DFT results

Within HSE06@PBE, the (001) surface plane of theta-Al2O3 [C2/m, #12] (t_film = 5.5 Å) is found to have a computed band gap Eg of 4.7 eV. In the lab, bulk Al2O3 (θ, C2/m) shows a band gap of 7.4 eV.
Ti2TaVGe4Si4 [C222] was studied in MS2, where its computed band gap Eg equals 0.0 eV.
monoclinic Ge2SnN4 [Cc, #9] was studied in PBEsol+D3, where its computed band gap Eg equals 0.6 eV.
orthorhombic Sb2S3 [Pnma, #62] was studied in r²SCAN, where its computed band gap Eg equals 1.3 eV. Measurements on it find a band gap of 1.7 eV (0 K).
Within GGA-PBEsol, a film with its surfaces parallel to the (110) planes of Ga2Cu intermetallic (thickness ~10 Å, Co replacing the outermost Ga atoms) is found to have a computed band gap Eg of 0.0 eV.
Within r²SCAN+rVV10, a sheet of TaReS4 [Pm] (1 layer) is found to have a computed band gap Eg of 1.4 eV.
A sheet of 1T-TaS2 [P-3m1] (4 layers) was studied in r²SCAN+D3(BJ), where its computed band gap Eg equals 0.0 eV.
The (110) surface plane of B2 ScRh [Pm-3m, #221] (t_film = 9.0 Å) was studied in SCAN, where its computed band gap Eg equals 0.0 eV. Measurements on bulk ScRh (CsCl type, Pm-3m) find a band gap of 0 eV (a metal, no gap).
Within GGA-PBE, the (001) surface plane of scheelite HfGeO4 (t_film = 5.3 Å) is found to have a computed band gap Eg of 3.2 eV.
The (11-20) surface plane of rhombohedral B2NP [R3m, #160] (t_film = 5.8 Å) was studied in GGA-PBEsol, where its computed band gap Eg equals 1.1 eV.
Within DFT-LDA, the (11-20) surface plane of trigonal InAlAsSb [P3m1, #156] (t_film = 8.5 Å) is found to have a computed band gap Eg of 1.0 eV.
Within GGA-PBEsol, the (11-20) surface plane of rhombohedral Tl2ClBr [R-3m, #166] (t_film = 6.8 Å) is found to have a computed band gap Eg of 1.7 eV.